Task: estimate the DFT-HSE06 result for Ga2AlB2N5 (R3m, rhombohedral) (pressurized to 3 GPa).
Answer: calculated direct gap E_g,dir 4.718 eV